Ga4B3P7 (space group R3m) was studied in PET-OMAD-S (machine-learned potential), where its volume equals 16 Å³/atom.
hexagonal Sn2Ti6Zn (space group P-62m) was studied in r²SCAN, where its volume equals 18 Å³/atom.